DFT results

formula; system; functional; remark; reaction energy at infinite separation of the adsorbed species [eV]
Cl transfer to the surface (SiH₂Cl₂* → SiH₂Cl* + Cl*) on the Si-terminated C54-TiSi₂(111) slab with a preadsorbed Si adlayer of 8.8 atoms nm⁻²; surface cell area 1.36 nm²; optB88-vdW//rev-vdW-DF2; not checked against measurements; -0.36